OFR2 run on NbBi2NaO6 (No. 14) finished: conduction-band effective mass = 0.93 m_e
SOGGA run on Bi3ScSe6 (No. 11) finished: calculated band gap = 0.6 eV
r2SCAN+rVV10 run on CuRa2PoO6 (No. 225), neutral Po on the Cu site (Po_Cu), 40-atom cell, chemical potentials of the pure elements (remark: doubtful: it includes the strain energy of another functional's geometry) finished: formation energy = -2.6 eV
PBEsol+D3 run on KAlC2O6 (R-3), N substituting for O, 16.7% N (remark: doubtful) finished: calculated largest energy gap near the Fermi level = 2.580 eV
r²SCAN run on SnPbSSe (No. 8), neutral S on the Pb site (S_Pb) (site 1 of 2), 36-atom supercell finished: average outward breathing displacement of the defect's nearest neighbours = 0.085 Å, maximum host-atom displacement = 1.306 Å
r²SCAN run on WHfSi (No. 62), Cr on the W site (Cr_W), 1-in-8 replacement finished: energy of substitution = 0.4 eV
r²SCAN run on Cr2Ag2SiS6 (No. 12) (remark: not the ground state) finished: cell volume per atom = 20 Å³/atom
MEAM (force field) run on NiCo2Fe (No. 99), (110) surface, t_film = 3.5 Å finished: specific surface energy = 2.0 J/m^2
rev-vdW-DF2 run on Mo4ZrHfO16 (No. 12) finished: calculated band gap = 3.0 eV
r²SCAN run on barium titanate (No. 20), Pd on the Ti site (Pd_Ti) (site 1 of 2), 1-in-6 replacement finished: energy of substitution = 8.9 eV
PBEsol+U run on perovskite yttrium chromite (remark: not the ground state) finished: magnetic moment = 0.6 μ_B/atom
PBEsol+D3 run on Ba2BiSb3O8 (Cm) (remark: doubtful: it includes the strain energy of another functional's geometry) finished: energy of mixing ΔE_mix (reference states: BaBi2O4 and BaSb2O4, both in space group C2/m) = 0.889 meV atom⁻¹
GAM run on YCa3 (No. 129) finished: density of electronic states g(E) within roughly 0.4 eV on either side of the Fermi level = 1.257 states/eV per atom
r2SCAN+D3(BJ) run on yttrium monosilicide (No. 63) finished: density of electronic states g(E) within roughly 0.4 eV on either side of the Fermi level = 0.553 states/eV per atom
BEEF-vdW run on SnPb2S2Se (No. 164), (11-20) surface, t_film = 8.4 Å finished: ionization energy = 4.7 eV
HSE run on OsPuB2 (No. 62), W on the Pu site (W_Pu), 1-in-8 replacement finished: density of electronic states g(E) within roughly 0.4 eV on either side of the Fermi level = 0.258 states/eV per atom, spin polarisation of the electronic states near the Fermi level = 8.08 %, total spin magnetic moment of the cell = 30.13 Bohr magnetons, largest on-site spin moment = 4.341 Bohr magnetons